DFT results

Within HSE06+D3, Ag3CuTeS (No. 11) is found to have a density of 7.96 g/cc and an E_hull (compound itself excluded from the hull) of 39 meV/atom.
Y2Cu5Bi intermetallic (No. 11) was studied in r2SCAN, where its density equals 7.85 g/cc, its E_hull (compound itself excluded from the hull) equals 74 meV/atom, its cohesive energy per atom equals 4.10 eV per atom and its electronic density of states at the Fermi level N(EF) equals 0.37 per eV per atom.
PtSiSb2 (No. 29) was studied in r2SCAN+rVV10, where its density equals 8.84 g/cc, its E_hull (compound itself excluded from the hull) equals 25 meV/atom, its cohesive energy per atom equals 4.51 eV per atom and its electronic density of states at the Fermi level N(EF) equals 0.03 per eV per atom.
Within r2SCAN, Ag2Pd3S4 (silver palladium sulfide) (No. 14) is found to have a density of 6.68 g/cc and a cohesive energy per atom of 3.64 eV per atom.
Ba2GaSe3 (barium gallium selenide) (No. 12) was studied in r2SCAN, where its density equals 4.59 g/cc, its E_hull (compound itself excluded from the hull) equals 37 meV/atom and its cohesive energy per atom equals 4.21 eV per atom.
Within PBEsol, Th4CoPd14In intermetallic (No. 12) is found to have a density of 12.51 g/cc, an E_hull (compound itself excluded from the hull) of 56 meV/atom and an electronic density of states at the Fermi level N(EF) of 0.24 per eV per atom.
defect chalcopyrite ZnIn2Te4 was studied in r2SCAN+rVV10, where its density equals 5.72 g/cc, its E_hull (compound itself excluded from the hull) equals -17 meV/atom and its cohesive energy per atom equals 2.90 eV per atom. As measured, it has a density of 5.83 g/cm³ (defect chalcopyrite).
Within r2SCAN+rVV10, ordered Ge0.5Si0.5Se2 (No. 41) is found to have a density of 4.29 g/cc, an E_hull (compound itself excluded from the hull) of 4 meV/atom and a cohesive energy per atom of 3.68 eV per atom.
InHfSbS5 (No. 62) was studied in r2SCAN+rVV10, where its density equals 4.87 g/cc, its E_hull (compound itself excluded from the hull) equals 43 meV/atom and its cohesive energy per atom equals 4.42 eV per atom.
Within r2SCAN, PtSiO4 (No. 2) is found to have a density of 6.41 g/cc, an E_hull (compound itself excluded from the hull) of 86 meV/atom and a cohesive energy per atom of 5.36 eV per atom.
Ni2CoMoO6 (nickel cobalt molybdenum oxide) (No. 2) was studied in r2SCAN+U, where its density equals 5.83 g/cc and its E_hull (compound itself excluded from the hull) equals 45 meV/atom.
Within r2SCAN, Ga5RuO4 (gallium ruthenium oxide) (No. 12) is found to have a density of 7.04 g/cc, an E_hull (compound itself excluded from the hull) of 75 meV/atom, a cohesive energy per atom of 4.64 eV per atom and an electronic density of states at the Fermi level N(EF) of 0.07 per eV per atom.
Cs2Cm2O5 (P2/m) was studied in r2SCAN, where its density equals 8.14 g/cc, its E_hull (compound itself excluded from the hull) equals 32 meV/atom, its cohesive energy per atom equals 5.00 eV per atom and its electronic density of states at the Fermi level N(EF) equals 0.44 per eV per atom.
Within r2SCAN, larnite (Ca2SiO4) is found to have a density of 3.33 g/cc, an E_hull (compound itself excluded from the hull) of 14 meV/atom and a cohesive energy per atom of 6.20 eV per atom. When Ca2SiO4 (P21/c) is measured, the density is 3.27 g/cm³ (form I, monoclinic).
Mg4TaN4 (magnesium tantalum nitride) (No. 2) was studied in r2SCAN, where its density equals 5.24 g/cc, its E_hull (compound itself excluded from the hull) equals 54 meV/atom and its cohesive energy per atom equals 4.86 eV per atom.
Within r2SCAN+rVV10, GeTaS4 (No. 121) is found to have a density of 4.34 g/cc, an E_hull (compound itself excluded from the hull) of 223 meV/atom, a cohesive energy per atom of 4.70 eV per atom and an electronic density of states at the Fermi level N(EF) of 0.25 per eV per atom.